HSE06 hybrid DFT gives hexagonal La2AgZn3 (P-6m2) a calculated electronic band gap of 0.0 eV.
OFR2 gives hexagonal MoNi3 (P63/mmc) an E_f of 0.0 eV atom⁻¹.
r2SCAN meta-GGA predicts that monoclinic InBiS (C2/m) has a calculated electronic band gap of 0.8 eV.
HISS predicts that tetragonal HfLu2Au (P4/mmm) (remark: without LO-TO splitting) has a highest-frequency Γ mode without LO–TO splitting of 109 cm^-1.
r2SCAN meta-GGA gives cubic dicalcium silicide a cell volume per atom of 31 Å³ per atom.
PET-MAD-S 1.6 (machine-learned potential) predicts that tetragonal Sc3Ti3Ru2Al4 (I4/mmm) (+4.5% [100]/[001] shear strain) has an E_strained − E_unstrained of 8.647 meV/atom and a σ_shear of 3.731 GPa.
DFT (PBEsol) predicts that cubic BaLu2O4 (Fd-3m) has a total (electronic + ionic) dielectric constant of 17.
rMS-RPBEl predicts that Ni3Pd3In2Sn4 (Imm2) has a calculated electronic band gap of 0.0 eV.